DFT results

Sc2Zr4Ru3Pd3 (space group P-3m1) by DFT-r2SCAN -> density 8.44 g/cm³, energy above competing phases 89 meV/atom, cohesive energy 5.85 eV/atom, states at Fermi level 0.65 per eV per atom
Sr2ZrO4 (space group Pbca) by r²SCAN, averaged at 300 K -> mean hole mass 4.43 mₑ
BaSr2 (space group Immm) by DFT-r2SCAN -> density 2.88 g/cm³, cohesive energy 1.86 eV/atom, states at Fermi level 1.01 per eV per atom
Ti2Al7C (space group R-3m), wavelength: 633, thickness: 10 by PBEsol, from the optical spectrum -> plasma energy of the free electrons 6.26 eV
CdSb7As (space group Cm), spin-unpolarized by r²SCAN+rVV10 -> density 6.78 g/cm³, cohesive energy 2.61 eV/atom, states at Fermi level 0.323 per eV per atom
Li4SbBr (space group I41/a) by r²SCAN+rVV10 -> volume 23 Å³/atom
Rb2PdBr4 (space group P4/mmm) by r²SCAN, of the electrons alone, at long wavelengths -> birefringence 0.203, refractive index 1.715
W3Pt (space group P63/mmc) by DFT-r2SCAN -> volume 16 Å³/atom
lithium hydroxide (LiOH) (space group I-42d) by DFT-r2SCAN -> density 1.79 g/cm³, cohesive energy 3.82 eV/atom; vs measured: LiOH (P4/nmm): density = 1.4 g/cm³, cohesive energy = 1111.1 kJ/mol, or 3.8387 eV per atom (standard enthalpy of atomisation at 298 K)
hafnium titanate (HfTiO4) (space group I-4m2) by DFT-r2SCAN -> electronic permittivity 4.94, lowest optical vibration at Γ -131 cm⁻¹, highest vibration at Γ, with the longitudinal shift 813 cm⁻¹
Cd2SeBr2 (space group P-3m1) by a calculation of effective masses (r²SCAN on HSE06+D3's structure, without spin-orbit coupling) (remark: or more) -> hole mass in the heaviest direction 50 mₑ
Au2ScInS4 (space group C2/m), temperature: 300 by Boltzmann equation in PET-MAD, on a structure that the potential relaxed and DFT didn't -> mean lattice thermal conductivity at 300 K by the Boltzmann equation in a learned potential 5.61 W/(m K), lattice thermal conductivity in its best direction at 300 K by the Boltzmann equation in a learned potential 7.77 W/(m K), lattice thermal conductivity in its worst direction at 300 K by the Boltzmann equation in a learned potential 4.13 W/(m K), ratio of the best direction's lattice thermal conductivity to the worst's at 300 K by the Boltzmann equation in a learned potential 1.88, mean lattice thermal conductivity with one isotope of each element at 300 K by the Boltzmann equation in a learned potential 5.62 W/(m K), mean width of the phonons, as a share of their frequency, at 300 K by the Boltzmann equation in a learned potential 2.1 %
MoAl12 (space group Im-3) by DFT-r2SCAN -> energy of formation -0.1 eV/atom
Ir5Zn2GeB2 (space group P4/mbm) by a learned potential, quasi-harmonic to first order, on a structure that the potential relaxed and DFT didn't -> thermal expansion along c at 300 K by a learned potential 9.0 10⁻⁶/K
Y2ZrO5 (space group P-1) by LDA, of the electrons alone, at long wavelengths -> refractive index 2.129, birefringence 0.067
CaBr2O4 (space group C2/m) by DFT-r2SCAN -> volume 16 Å³/atom
LuScH2Cl2 (space group R3m) by r²SCAN+rVV10 -> net moment 0.0 μB/atom
RaBaPb (space group Pnma) by DFT-HSE06 -> energy of formation -0.6 eV/atom
Cs3SbSe3 (space group P213) by r²SCAN+rVV10 -> energy of formation -1.2 eV/atom
Li6CaCu (space group P4/mmm) by DFT-r2SCAN -> highest vibration at Γ, without the longitudinal shift 401 cm⁻¹, lowest optical vibration 55 cm⁻¹, frequency of Ca in step with its own copies 87 cm⁻¹
BaAcNi3As3O (space group P4/nmm) by DFT-r2SCAN -> volume 20 Å³/atom
potassium tetraiodopalladate (K2PdI4) (space group P4/mmm) by r²SCAN+rVV10 -> calculated band gap 0.9 eV
HfAsI (space group Pmmn) by DFT-HSE06 -> calculated least direct gap 1.04 eV
Cs2MgBeCl6 (space group Fm-3m) by DFT-HSE06 -> calculated least direct gap 4.50 eV, density 3.51 g/cm³
P2S (space group Imm2) by DFT-r2SCAN -> energy above competing phases 68 meV/atom
SrSn3S4 (space group R3m) by r²SCAN+rVV10 -> mean electron mass 0.65 m_e
CaMg2Bi2 (space group P-3m1) by r²SCAN+rVV10 -> density 5.66 g/cm³, energy above competing phases -93 meV/atom, cohesive energy 2.89 eV/atom; vs measured: density = 5.8 g/cm³ (Al2CaSi2 type, direct density measurement)
Si5B2O13 (space group P1) by r²SCAN+rVV10 -> static permittivity 4
SrNiN (space group P4/mmm) by DFT-PBEsol -> phonon-limited resistivity at 300 K along the best direction 1.37 μΩ cm, ratio of the highest to the lowest resistivity by direction 20.04, phonon-limited resistivity at 77 K by Ziman's formula 0.44 μΩ cm, rise of the phonon-limited resistivity with temperature at 300 K 0.43 % per K, Drude lifetime of the electrons at 300 K 66.0 fs, plasma energy in PBEsol 4.46 eV
YAsSe (space group P4/nmm) by DFT-r2SCAN -> net moment 0.0 μB/atom
PtAu (space group R-3m) by DFT-r2SCAN -> resistivity at 300 K of a square wire 8 nm wide in r2SCAN 12.1 μΩ cm
alpha-lithium gallate by r²SCAN, of the electrons alone, at long wavelengths -> refractive index 1.861, birefringence 0.147; vs measured: LiGaO2 (Pna21): refractive index = 1.7477 (single crystal, at 500 nm, least principal value)